First-principles data

- HfN₆Nb₃Ta₂ (space group No. 187), sulfur-for-nitrogen substitution (S_N) (next to 6 Nb), site fraction 1/24: HISS D(E) averaged from about 0.4 eV below to about 0.4 eV above EF 0.152 states/eV per atom